Simulation summary

Q: What does HSE give for the Pb2Cd2SnSe5 (11-20) surface [R-3m, #166] (8.4 Å film)?
A: The ionization potential (IP) is 5.0 eV.

Q: What does GGA-PBEsol give for the Pb4SnSe2Te3 (010) surface [Imm2, #44] (12.6 Å film)?
A: The ionization potential (IP) is 4.4 eV.

Task: estimate the revTPSS result for the rock-salt SrPo (110) surface (11.9 Å film).
Answer: ionization potential (IP) 3.9 eV

Task: estimate the HSE result for the MoSi2O6 (001) surface [C2/c, #15] (9.7 Å film).
Answer: ionization potential (IP) 8.0 eV

Q: What does HSE give for the CaYO2Cl (010) surface [C2/m, #12] (5.9 Å film)?
A: The ionization potential (IP) is 6.0 eV.

Q: What does r²SCAN give for the Bi2Ti2O7 (110) surface [C2/m, #12] (5.6 Å film)?
A: The ionization potential (IP) is 6.9 eV.

Task: estimate the r²SCAN result for the NaMn3O6 (010) surface [C2/m, #12] (12.6 Å film).
Answer: ionization potential (IP) 4.2 eV

Q: What does HISS give for the RaFAt (100) surface [P4/nmm, #129] (9.6 Å film)?
A: The ionization potential (IP) is 5.7 eV.

Q: What does GGA-PBEsol give for the V_Te^{0} defect in a sheet of Ga2TeSe (32-atom cell)?
A: The ionization potential (IP) is 5.3 eV.

Q: What does rev-vdW-DF2 give for a sheet of W2S3Te [C2/m, #12] (2 layers)?
A: The ionization potential (IP) is 4.5 eV.

Q: What does r²SCAN give for the In3Ga2P5 (100) surface [I-4m2, #119] (4.0 Å film)?
A: The ionization potential (IP) is 5.5 eV.

Task: estimate the DFT-LDA result for a sheet of GeAs2Te4 [R-3m, #166] (1 layer).
Answer: ionization potential (IP) 4.9 eV

Q: What does HLE16 give for the CaHOF (100) surface [Pmn21, #31] (5.3 Å film)?
A: The ionization potential (IP) is 6.5 eV.

Q: What does HSE12s give for the KHI2 (100) surface [I4/mcm, #140] (3.9 Å film)?
A: The ionization potential (IP) is 7.0 eV.

Task: estimate the DFT-LDA result for a sheet of ZrSe3 [P21/m] (2 layers).
Answer: ionization potential (IP) 5.4 eV

Task: estimate the r²SCAN result for the Rb2OsO4 (101) surface [I-42m, #121] (5.1 Å film).
Answer: ionization potential (IP) 3.8 eV